V2Ta5Ti2Ge3C6 (#187) was studied in r2SCAN, where its misfit strain for the best symmetry-preserving match to 4H-SiC(0001) equals 1.3 %, its area of the smallest cell lattice-matched to 4H-SiC(0001) to within 2% equals 8 Å², its misfit strain for the best simple symmetry-preserving match to 4H-SiC(0001) equals 1.3 % and its misfit strain for the best simple match to 4H-SiC(0001) equals 1.3 %.
ordered KBa0.5Ca0.5NbO4 (#164) was studied in r2SCAN, where its misfit strain for the best symmetry-preserving match to 4H-SiC(0001) equals 1.8 %, its area of the smallest cell lattice-matched to 4H-SiC(0001) to within 2% equals 33 Å², its misfit strain for the best simple symmetry-preserving match to 4H-SiC(0001) equals 1.8 % and its misfit strain for the best simple match to 4H-SiC(0001) equals 1.8 %.